H_i defect in amorphous In-Hf-Zn oxide, cation ratio In:Hf:Zn = 3:1:2, averaged over sites by HISS (remark: a learned potential made the glass; not checked against measurements; some of its traps are shallow in r2SCAN, and may ionise in a larger cell) -> (+1/-1) charge transition level below the CBM -0.12 eV, trap depth below EC of the (+1/-1) level, after any downhill migration hop in each charge state -0.12 eV
hydroxylated monoclinic HfO₂(-111) slab carrying 2.3 bridging and 2.3 terminal OH groups per square nanometer, band of the Hf-O stretch of OH bonded to Hf (one mode per cell) at the reacting site after the step O-H* + RuCp2 → O-Ru(C5H5)* + CpH, 1.3 nm² supercell by DFT (PBEsol) (remark: not checked against measurements; the product may have lower forms; less sure, as it couples to atoms that were held) -> IR intensity per cell from the dynamic dipole normal to the surface 27 km/mol
[Sn(CH₂N₅)(CH₃N₅)(OH)] (solvent: water), distorted trigonal pyramidal, singlet, ligand bound by 2 ring N, protonated at ring N; ligand, in any protonation state: 5-aminotetrazolate by ωB97M-V/SMD//B3LYP-D4 with no outer waters -> lowest Wiberg bond order from Sn to the ligand's ring N 0.41, highest Wiberg bond order from Sn to the ligand's ring N 0.49, Sn–OH Wiberg bond index 0.61
dissociation of adsorbed CH₃N(CH₂)CH₂CH₂N(CH₃)CH₃ into adsorbed CH₃N(CH₃)CH₂CH₂NCH₃ and CH₂ on the Al-terminated NiAl(100) surface by harmonic transition-state theory on RPBE//rev-vdW-DF2 (remark: the program warned about an electronic state) -> decadic logarithm of the forward rate coefficient in s⁻¹ at 200 °C 4.7, decadic logarithm of the forward rate coefficient in s⁻¹ at 300 °C 6.4, decadic logarithm of the forward rate coefficient in s⁻¹ at 400 °C 7.5, log10 of the reverse rate constant in s⁻¹ at 300 °C, per site at unit coverages -5.0
hydroxylated (111)-oriented MgO slab with 13.1 bridged OH groups per nm², surface O atom (bonded to W of the adsorbate; accepting an H bond from O; 2.6 Å above the adsorbate-free surface's top heavy atom) beside reacted WF6 (split into F5OW (with O from the slab, with no bond to the surface) and F (on Mg)), surface coverage 1.09 nm⁻² by r2SCAN+rVV10 (remark: other products may be lower) -> O–W bond length to the adsorbate 1.73 Å, d(H···A) of the H-bond accepted from O 1.62 Å
wurtzite-type GaN with strontium substituted on 16.7% and tin on 16.7% of the cation sites, stress-free, Ga₃₂Sr₈Sn₈N₄₈ SQS supercell, one configuration by r2SCAN+rVV10 -> average QTAIM atomic charge of Ga 1.62 e, average QTAIM atomic charge of Sr 1.45 e, average QTAIM atomic charge of Sn 1.98 e, average QTAIM atomic charge of N -1.66 e
amorphous oxide with a metal composition of In:Ga:Zn = 10:1:1, O atom (bonded to 2 In and 1 Ga; 2.59 Å from the defect) at interstitial H (charge -1; as H on metal; nearest metals In at 1.9 Å, In at 2.1 Å, Ga at 2.3 Å, Ga at 2.6 Å and In at 2.8 Å) by HSE06 on r2SCAN geometries (remark: such values missed their lab check; a learned potential made the glass; usually not the lowest form at this charge) -> ¹⁷O quadrupolar coupling constant C_Q 4.83 MHz
third transition state of the Si-O bond rupture mechanism in the wet etching of SiO₂ by aqueous HF₂⁻ (cluster model SiF₃-OSi(OH)₃), no further explicit waters, etchant at 1 mol/L, associative path; at this point: Si-O breaks by B3LYP-D4/C-PCM -> length of the Si–O bond to the leaving group 3.041 Å, absolute value of the imaginary frequency 54 cm^-1
amorphous oxide of In and Zn in the atomic ratio 1:2, mean spectrum of 8 random O atoms, pristine, quenched model 1, 1 eV broadening, energies calibrated against the measured ZnO peak by LAK with a full core hole on r2SCAN geometries (remark: not checked against measurements; a learned potential made the glass) -> O K-edge absorption cross section at the 1st of 2 peaks 0.94 Mb, cross section at the 2nd of 2 maxima in the O K-edge NEXAFS 0.71 Mb
zinc-blende SiGe, P(Si)-V(Si), atomically ordered alloy, global-minimum geometry for each charge state q by hybrid DFT (HSE06) (remark: the spin is unsure; not checked against measurements) -> V_rel (q = 0) -17.4 Å³, minimum dE_f/dε over defect orientations for biaxial tensile strain in the (001) plane, charge state 0 37 meV/%, max. slope of formation energy vs. (001) biaxial tensile strain across orientational variants of the defect, charge 0 231 meV/%, rate of change of the formation energy with uniaxial-stress tensile strain along [110], q = 0, lowest value over orientations -16 meV/%, dE_f/dε for uniaxial stress ∥ [110] (ε > 0 in tension, q = 0, max. over orientations) 174 meV/%
anatase TiO2 in I41/amd, Mg on Ti's site, net spin 1 μB at charge -1 and 0 μB at charge -2 by hybrid DFT (HSE06) (remark: one charge is never the lowest (negative U); from an extrapolated curve; such barriers missed their lab check, and real ones can be far lower) -> Marcus barrier for conduction-band electron capture by the -1 charge state 0.30 eV
4H-carborundum in P6₃mc, substitutional vanadium impurity at the silicon site neighboring a vacancy on the carbon sublattice, 4H polytype, charge 0, spin 1/2, on the hexagonal site of C and the hexagonal site of Si, about Cs symmetry, nucleus: Si with 3 C at 1.88 to 1.93 Å, 2.72 Å from the atom with the most spin by hybrid DFT (HSE06) (remark: the isotropic part lacks core polarization) -> Si-29 contact hyperfine constant 231 MHz, b(²⁹Si) (A∥ = a + 2b) 23.3 MHz